Calculated properties

BaRh$_{2}$ in Fd$\bar{3}$m, using the SrRh$_{2}$ cell parameters by WC → N(E) within ~0.2 eV of E$_{F}$ 1.230 states/eV per atom
Li$_{2}$AgAl in F$\bar{4}$3m, using the Li$_{2}$AgIn cell parameters by DFT-PBEsol → N(E) within ~0.2 eV of E$_{F}$ 0.346 states/eV per atom, average v$_{F}$ 9.620 10⁵ m/s